| Crystal | System | Method | Shortest bond from adsorbate O to surface Cu [Å] |
|---|---|---|---|
| ethylene glycol adsorbed on bare Cu(111) | coverage 1.14 per nm², intact | rev-vdW-DF2 | 2.19 |